compound; system; method; remark; result
AlN; Ca_Al-Ca_Al associate, spin-1/2 center with charge -1, near-Cs symmetry; HSE06; -; "total spin population on the Al atoms 0.00 electrons; total spin population on the Ca atoms 0.05 electrons; total spin population on the N atoms 0.95 electrons"
corundum (Al₂O₃); C_O-C_O associate, q = 0, S = 1, approximate C1 symmetry; r²SCAN on HSE06 geometries; -; "total spin population on the Al atoms 0.44 electrons; total spin population on the C atoms 1.29 electrons; total spin population on the O atoms 0.27 electrons"
hafnon (HfSiO₄); Al_Si-F_O associate, spin-1/2 center with charge -1, near-Cs symmetry; HSE06; this charge is never the stable one; "total spin population on the Al atoms 0.00 electrons; total spin population on the F atoms 0.05 electrons; total spin population on the Hf atoms 0.70 electrons; total spin population on the O atoms 0.22 electrons; total spin population on the Si atoms 0.03 electrons"